Compound, Symmetry, Theory, Energy of mixing from Cs3AuO and Cs3AgO in the P63/mmc structure [meV/atom]
Cs6AgAuO2, P-6m2, vdW-DF-cx, 1.598